DFT results

crystal  space group  case  functional  remark  result
Zr4Zn2In5  P2/m  -  r²SCAN  -  density of electronic states g(E) within roughly 0.4 eV on either side of the Fermi level 0.399 states/eV per atom
rhombohedral Ga5N4P  R3m, rhombohedral  -  r²SCAN+D4+SOC  -  density of electronic states g(E) within roughly 0.4 eV on either side of the Fermi level 0.048 states/eV per atom
rhombohedral CrNbCN  R3m, rhombohedral  tin at the niobium position, 1/7 substitution  BEEF-vdW  -  density of electronic states g(E) within roughly 0.4 eV on either side of the Fermi level 0.365 states/eV per atom; DOS spin polarization near EF 10.68 %; net μ_spin per cell 14.78 Bohr magnetons; largest atomic spin magnetic moment 2.404 Bohr magnetons
trigonal Fe2Si (diiron silicide)  P-3m1, trigonal  -  PBEsol+DMFT  -  largest long-lived d-shell local moment in the paramagnetic state 2.303 Bohr magnetons; max. instantaneous d moment 2.574 Bohr magnetons
HfPtGe  P-62m  (10-10) surface, 17.4 Å film  r²SCAN-L  -  WF 3.51 eV
gamma′-trinickel aluminide  Pm-3m, cubic  -  PBEsol+DMFT  -  largest long-lived d-shell local moment in the paramagnetic state 0.157 Bohr magnetons; max. instantaneous d moment 0.999 Bohr magnetons
IrCo5  P-62m  (10-10) surface, 7.5 Å film  HSE  -  total magnetic moment per atom 1.81 Bohr magnetons per atom
tetragonal Mn3AgN  P-4m2, tetragonal  neutral vacant nitrogen site, 30-atom cell, μi = μi(pure element)  r²SCAN  -  energy of formation 1.70 eV
hexagonal Sr4OCl6 (strontium oxychloride)  P63mc, hexagonal  neutral vacant chlorine site (4-fold site), 44-atom cell, μi = μi(pure element)  r²SCAN+D4  -  energy of formation 5.03 eV
tetragonal ZrRhAl5  P4/mmm, tetragonal  -  MS-PBEl  doubtful: it includes the strain energy of another functional's geometry  heat of formation -0.65 eV per atom
hexagonal Sr3Ca2Sb3  P63/mcm, hexagonal  neutral antisite strontium on the calcium sublattice, 32-atom simulation cell  r²SCAN  -  density of electronic states g(E) within roughly 0.4 eV on either side of the Fermi level 0.282 states/eV per atom
CaMg2PAs  P3m1  neutral As interstitial, 30-atom cell, from the pure elements  BEEF-vdW  doubtful: it includes the strain energy of another functional's geometry  energy of formation 3.15 eV
Sr4PbO5  I4  Bi substituting for Pb, 1 in 4  HSE  -  calculated width of the largest electronic gap close to EF 2.406 eV; calculated HOMO-LUMO energy gap ΔEHL 0.000 eV
Ta2Mo5  R-3m  (10-11) surface, 7.6 Å film  HSE  -  WF 3.98 eV
monoclinic SbS2  C2/m, monoclinic  -  HSE06+D3  -  mean interatomic distance between antimony and its 5 nearest neighbouring atoms 2.676 Å
rhombohedral In6AlN7  R3m, rhombohedral  -  PET-OMat-S (machine-learned potential)  -  heat of formation -0.12 eV per atom